compound; space group; method; remark; heat of formation [eV per atom]
ZrHf4CN4; R3m, #160; DFT-LDA; doubtful: it includes the strain energy of another functional's geometry; -1.96
zincblende tin carbide; F-43m, #216; GGA-PBEsol; -; 0.76
Al4C2Si; R3m, #160; r²SCAN; doubtful: it includes the strain energy of another functional's geometry; 0.15
CdSnO2; P2_1/m, #11; DFT-LDA; -; -1.33
Ba2CaWO6 (barium calcium tungstate); I4/m, #87; GGA-PBE; doubtful: it includes the strain energy of another functional's geometry; -2.77
RuCo2NiSi8; R3m; LAK; doubtful: it includes the strain energy of another functional's geometry; -0.19
InAlO3; R3c, #161; r²SCAN; doubtful: it includes the strain energy of another functional's geometry; -2.57
Co8Ta3Mo; P3m1, #156; DFT-LDA; -; -0.26